* ordered Hf0.25Ti0.75O2 [Cmmm], under biaxial strain of -1.5% in the (010) plane: GFN1-xTB (tight binding) hole conductivity effective mass (directional harmonic mean) 0.838 m_e, strain energy 5.633 meV per atom, mean biaxial stress (tension positive) -6.408 GPa
* Ti3SrBa2O9 [P-3m1], -2% [11-20] uniaxial strain: DFT-PBE (remark: doubtful) hole conductivity effective mass (directional harmonic mean) 1.167 m_e